Computed values

Within HSE06, CrNb2Ti [#123] is found to have a formation energy of 0.30 eV per atom. Within SCAN, Ir2RuNb [#123] is found to have a formation energy of -0.57 eV per atom. Within HSE06, Ti3Ta2NbW3Al3 [Imm2] is found to have a formation energy of -0.24 eV per atom. Within PBEsol+D3(BJ), Hg2CuBSe2S2 [#31] (remark: doubtful: it includes the strain energy of another functional's geometry) is found to have a formation energy of -0.22 eV per atom. Within PET-MAD-S 1.6 (machine-learned potential), HgBeGe2As4 [#121] is found to have a formation energy of -0.09 eV per atom. Zn2Hg3MgS2Se4 [#1] was studied in HSE06, where its formation energy equals -0.68 eV per atom. Within HSE06, PbSiN2 [#122] is found to have a formation energy of -0.28 eV per atom. Within PBEsol, CsLiTe [P4/nmm] is found to have a formation energy of -1.08 eV per atom. Within PBEsol, InTlCuAgSe4 [#82] is found to have a formation energy of -0.28 eV per atom. Nb5WC3N3 [P3m1] was studied in LDA, where its formation energy equals -0.96 eV per atom. Within SCAN, AlGaP2 [#11] (remark: doubtful: it includes the strain energy of another functional's geometry) is found to have a formation energy of -0.39 eV per atom. Within PBEsol, PbTi2SnO6 [Amm2] is found to have a formation energy of -2.38 eV per atom. TiHfS4 [#74] was studied in r2SCAN, where its formation energy equals -1.65 eV per atom. Within vdW-DF-cx, yttrium orthovanadate [#141] (remark: doubtful: it includes the strain energy of another functional's geometry) is found to have a formation energy of -3.25 eV per atom. Ni2FeMgC [#123] was studied in MACE-MPA-0 (machine-learned potential), where its formation energy equals -0.09 eV per atom. BaCaZnAs2 [Cmc21] was studied in PET-OMat-S (machine-learned potential), where its formation energy equals -0.99 eV per atom.